DFT results

| compound | case | method | remark | core-level Zn 2p3/2 binding energy (from the vacuum level of the adsorbate-free surface, calibrated to one measured line) [eV] |
|---|---|---|---|---|
| bare w-ZnO(10$\bar{1}$0) | surface Zn atom (bonded to 3 O, and to Cl of the adsorbate; 0.1 Å below the adsorbate-free surface's top heavy atom) beside the adsorbed product of the step TiCl3* → TiCl2* + Cl* (earlier: TiCl4 dissociates at its bond to Cl), θ = 0.75 nm⁻² | r2SCAN ΔSCF on r2SCAN+rVV10 geometries | its lab check passed, but had no case like this; its calibration, in a metal, may not carry over; the product may have lower forms | 1027.08 |